Compound; Symmetry; System; Method; Remark; Result; expt.
magnesium germanium nitride; P3m1, #156; -; DFT (PBE); -; volume 12 Å^3/atom; -
LiCuO₂; C2/m, #12; (1 0 0) surface plane, 7.5 Å thick layer; HSEsol; doubtful: the step to a band edge, which was taken from another method's bands, may not hold here; E_vac − E_VBM 7.6 eV; -
NaSrAs; P6̄2m, #189; neutral Na vacancy (VNa), supercell size: 27 atoms; PBE+D3(BJ); doubtful: the moment doesn't fit the electron count, so bands are partly filled on this k-mesh; "cell spin magnetic moment 0.768 Bohr magnetons; largest on-site spin moment 0.181 Bohr magnetons"; -
platinum digermanide; Pnnm, #58; (0 0 1) surface plane, 11.7 Å thick layer; RPBE; -; density of states within about 0.2 eV of the Fermi energy 0.472 states/eV per atom; -
WNbS₃Te; P3m1, #156; Nb-site Ta (TaNb), 1/4 substitution; vdW-DF; doubtful; density of states within about 0.4 eV of the Fermi energy 0.474 states/eV per atom; -
SnGeSe₂; P2₁/m, #11; nanosheet, 2-layer slab; HSE06@PBE; -; calculated VBM–CBM gap 1.1 eV; -
orthorhombic ZnGeN2; Pna21; (100) surface, 8.2 Å film; DFT (PBE); -; E_vac − E_VBM 5.3 eV; -
ZrTiN₂; R3̄m, #166; (112̄0) surface plane, 7.8 Å thick layer; DFT (PBE); -; electron work function 2.8 eV; -
MgZn₄S₅; R3m, #160; -; PBE+D4; -; conduction-band effective mass 0.18 m_e; -
D03 FeCo₃; -; -; DFT (PBEsol); -; formation energy per atom 0.1 eV atom⁻¹; -
Sn₄As₃; R3̄m, #166; neutral Sn vacancy (VSn) (3-fold site), 28-atom supercell, Sn-rich conditions; DFT (PBEsol); -; E_form 1.1 eV; -
Si₃Ge₃N₈; R3̄m, #166; -; DFT-LDA; -; formation energy per atom -0.8 eV atom⁻¹; -
chalcopyrite CuAlS2; I-42d; (110) surface, 3.8 Å film; GLLB-SC; -; calculated minimum vertical band gap 5.106 eV; bulk CuAlS2 (chalcopyrite, I-42d): band gap = 3.5 eV (298 K)
rock-salt LaSe; Fm-3m; (001) surface, 18.3 Å film; PBE+D4; -; electron work function 2.5 eV; -
W₃Te₂Se₄; -; nanosheet; r2SCAN meta-GGA; -; calculated VBM–CBM gap 1.4 eV; -
aluminum monotelluride; -; nanosheet; SCAN; -; E_vac − E_VBM 5.0 eV; -
Ge2STe; Cm; -; HSE03; -; calculated minimum vertical band gap 0.930 eV; -
Co₃NiSi₈; Pmmm, #47; neutral Co vacancy (VCo) (site 1 of 2), 24-atom supercell, elemental reference states; PET-OMat-S (machine-learned potential); -; E_form 2.4 eV; -
karrooite (magnesium dititanate); Cmcm, #63; (0 0 1) surface plane, 10.0 Å thick layer; r2SCAN meta-GGA; -; surface energy per unit area 1.4 J/m²; -
CoPtSi₂; Pmn2₁, #31; (1 0 0) surface plane, 10.3 Å thick layer; DFT (PBEsol); -; calculated VBM–CBM gap 0.0 eV; -
Zr4CP4; I4/mmm; (100) surface, 6.9 Å film; r2SCAN meta-GGA; doubtful: it includes the strain energy of another functional's geometry; surface energy per unit area 0.9 J/m²; -
PdAu; R3̄m, #166; (101̄0) surface plane, 6.5 Å thick layer; DFT (PBEsol); -; surface energy per unit area 1.6 J/m²; -
HfGeZr2S8; P-42m; neutral S vacancy (3-fold site), 24-atom cell; HSE06@PBE; -; "calculated widest band gap in the vicinity of the Fermi level 1.756 eV; calculated electronic gap between occupied and empty levels 1.756 eV"; -
L11 PtCu; R3̄m, #166; (101̄0) surface plane, 5.4 Å thick layer; DFT (PBEsol); -; density of states within about 0.2 eV of the Fermi energy 0.809 states/eV per atom; -
C40 vanadium disilicide; P6₂22, #180; Si-site Ge (Ge_Si), 5.56% Ge substitution; DFT (PBEsol); -; density of states within about 0.4 eV of the Fermi energy 0.469 states/eV per atom; -
CdCuSe2; R3m; -; MACE-MPA-0 (machine-learned potential); -; formation energy per atom -0.3 eV atom⁻¹; -
hafnium trisulfide; P2₁/m, #11; nanosheet, 2-layer slab; PBE+D3(BJ); -; cleaving energy 0.4 J/m²; -
TaP₄; P4/mmm, #123; (1 0 1) surface plane, 5.4 Å thick layer; DFT (PBEsol); -; "mean NN distance 2.276 Å; slab thickness d between the centres of the outermost atoms 2.993 Å; shortest interatomic contact 2.214 Å"; -
digallium pentatelluride; I4/m, #87; (1 0 0) surface plane, 3.9 Å thick layer; DFT (PBEsol); -; electron work function 5.5 eV; -
VW2; Fmmm; (001) surface, 13.0 Å film; PET-OMAD-S (machine-learned potential); -; surface energy per unit area 3.3 J/m²; -
Sb₄Se₃Te₃; P1̄, #2; neutral Te vacancy (VTe) (3-fold site), supercell size: 30 atoms; PBE0@PBE; -; "calculated widest band gap in the vicinity of the Fermi level 1.414 eV; calculated electronic gap between occupied and empty levels 1.414 eV"; undoped Sb2Se1.5Te1.5 (alloy): optical gap = 0.09 eV (optical properties)
RuNiAl₂; P4/mmm, #123; (1 1 0) surface plane, 6.3 Å thick layer; DFT (PBE); doubtful: it includes the strain energy of another functional's geometry; surface energy per unit area 1.9 J/m²; -